- Zr4InC2 (space group R-3m): DFT-r2SCAN electrons per atom (filled shells, Zr 4d) 2.9, band centre from the Fermi level (filled shells, Zr 4d) -2.26 eV, electrons per atom (filled shells, In 5s) 1.2, band centre from the Fermi level (filled shells, In 5s) -5.31 eV, electrons per atom (filled shells, In 5p) 2.2, band centre from the Fermi level (filled shells, In 5p) -2.32 eV
- Ag3ZnIn2 (space group C2/c, No. 15): DFT-r2SCAN electrons per atom (filled shells, Ag 4d) 9.8, band centre from the Fermi level (filled shells, Ag 4d) -5.21 eV, electrons per atom (filled shells, Zn 3d) 10, band centre from the Fermi level (filled shells, Zn 3d) -7.80 eV, electrons per atom (filled shells, In 5s) 1.4, band centre from the Fermi level (filled shells, In 5s) -5.67 eV
- C10H16O4 (space group P-1, No. 2): r2SCAN+rVV10 electrons per atom (filled shells, C 2p) 2.8, band centre from the valence band top (filled shells, C 2p) -4.63 eV, electrons per atom (filled shells, H 1s) 0.7, band centre from the valence band top (filled shells, H 1s) -4.90 eV, electrons per atom (filled shells, O 2p) 4.7, band centre from the valence band top (filled shells, O 2p) -3.61 eV
- BaAg2CrS4 (space group I-42m, No. 121): DFT-r2SCAN electrons per atom (filled shells, Ag 4d) 9.8, band centre from the valence band top (filled shells, Ag 4d) -4.01 eV, electrons per atom (filled shells, Ba 5p) 6.0, band centre from the valence band top (filled shells, Ba 5p) -13.20 eV, electrons per atom (filled shells, Cr 3d) 4.7, band centre from the valence band top (filled shells, Cr 3d) -3.10 eV
- ScTi2GaN (space group P4/mmm, No. 123): DFT-r2SCAN electrons per atom (filled shells, Ga 4p) 2.7, band centre from the Fermi level (filled shells, Ga 4p) -2.48 eV, electrons per atom (filled shells, N 2p) 4.2, band centre from the Fermi level (filled shells, N 2p) -5.31 eV
- SnCl4·3H2O (space group P21/c): r2SCAN+rVV10 electrons per atom (filled shells, Sn 5s) 0.9, band centre from the valence band top (filled shells, Sn 5s) -7.67 eV, electrons per atom (filled shells, Sn 5p) 1.1, band centre from the valence band top (filled shells, Sn 5p) -3.30 eV, electrons per atom (filled shells, O 2p) 5.0, band centre from the valence band top (filled shells, O 2p) -4.27 eV
- Ti4Mn3Cu (space group P4/mmm, No. 123): DFT-r2SCAN electrons per atom (filled shells, Ti 3d) 3.0, band centre from the Fermi level (filled shells, Ti 3d) -1.81 eV, electrons per atom (filled shells, Mn 3d) 6.0, band centre from the Fermi level (filled shells, Mn 3d) -1.76 eV, electrons per atom (filled shells, Cu 3d) 9.6, band centre from the Fermi level (filled shells, Cu 3d) -3.60 eV
- Sc2Te3 (space group R-3m, No. 166): r2SCAN+rVV10 electrons per atom (filled shells, Sc 3d) 1.7, band centre from the valence band top (filled shells, Sc 3d) -2.24 eV, electrons per atom (filled shells, Te 5s) 1.8, band centre from the valence band top (filled shells, Te 5s) -10.76 eV, electrons per atom (filled shells, Te 5p) 4.6, band centre from the valence band top (filled shells, Te 5p) -2.36 eV